DFT results

Nb2WVO8 (space group Cmm2, no. 35); HSE03 (remark: not the ground state); maximum local spin moment 1.482 Bohr magnetons
AgIn, film with its surfaces parallel to the (100) planes, around 7 Å in thickness, indices relative to the ordered structure's axes, outermost In exchanged for Sn; DFT-PBEsol (remark: doubtful); DOS within ~0.2 eV of E_F 0.560 states/eV per atom
In2AlAs2Sb (space group Imm2, no. 44), (010) surface, 6.5 Å thick; DFT-HSE06; computed bandgap energy 0.46 eV
CaNiH3 (space group R-3m, no. 166); DFT-PBEsol; lattice parameter a 4.922 Å; cell length c 6.026 Å